formula; case; functional; remark; result
low-density a-InGaZnO4 (ρ = 5.53 g/cm³); "O atom (neighbours In at 2.06 Å (which has 6 O), In at 2.12 Å (5 O), In at 2.13 Å (6 O); 3.21 Å from the defect) at an O vacancy (charge +1; the missing O was bonded to 3 In and 1 Ga; nearest metals In at 1.7 Å, Ga at 2.0 Å, In at 2.5 Å, In at 2.5 Å and Zn at 3.3 Å)"; DFT (r2SCAN); "not checked against measurements; a learned potential made the glass; this form is never the stable one in HSE06"; "isotropic ¹⁷O hyperfine coupling -37.7 MHz; principal ¹⁷O hyperfine value (smallest in size) -28.2 MHz; principal ¹⁷O hyperfine value (middle in size) -28.5 MHz; principal ¹⁷O hyperfine value (largest in size) -56.4 MHz"
GaEt3 adsorbed on α-cristobalite SiO2(101) with 4.9 Si-CH3 per nm²; coverage 0.61 per nm², intact; r2SCAN+rVV10; -; "deformation energy of the surface 0.02 eV; deformation energy of the adsorbate 0.02 eV; interaction energy of the deformed adsorbate and surface -0.61 eV; nonlocal dispersion term of the adsorption energy -0.38 eV"
a free-standing (100) film of 6 cation layers cut from polar orthorhombic (Pca21) HfO2; polar axis c, with 1 × (O replaced by NH) on each face per 25 Å² cell; r2SCAN+rVV10; not checked against measurements; "polar displacement in the film's middle as a share of the bulk's (along the bulk's direction) 86 %; polar displacement of the cations relative to the anions in the film's middle (in-plane magnitude) 0.249 Å; polar displacement of the cations relative to the anions in the film's middle (out-of-plane magnitude) 0.000 Å"
bare ruthenium (0001) substrate; "band of the antisymmetric deformation of CH3 bonded to N (the lower in wavenumber of 2 such; 2 modes per cell) at the reacting site before the step NMe2* + H* → HNMe2 (earlier: HNMe2 dissociates at a bond to H), computational cell 1.0 nm² in area"; rev-vdW-DF2; such values missed their lab check in r2SCAN+rVV10; harmonic wavenumber (intensity-weighted mean) 1333 cm-1